{"compound": "cubic PtAl2", "space_group": "Fm-3m, No. 225", "system": "Cl bound to the Pt vacancy", "method": "r2SCAN+rVV10 on rescaled r2SCAN geometries", "remark": "not checked against measurements; a lower, broken-up form of the interstitial isn't counted", "log10 of the vacancies per host atom needed to trap half of the Cl (100 °C)": -54.7, "log10 of the vacancies per host atom needed to trap half of the Cl (400 °C)": -30.1, "log10 of the vacancies per host atom needed to trap half of the Cl (800 °C)": -18.6}